First-principles data

At the HSE06 on r²SCAN geometries level, an O atom (bonded to 2 Ga and 1 Zn; 2.70 Å from the defect) at interstitial H (charge -1; as H on metal; nearest metals In at 1.7 Å, Zn at 2.8 Å, Ga at 3.6 Å and Ga at 3.8 Å) in low-density a-InGaZnO4 (ρ = 4.75 g/cm³) (remark: such values missed their lab check; a learned potential made the glass; usually not the lowest form at this charge) shows a quadrupole coupling C_Q of ¹⁷O of 6.07 MHz.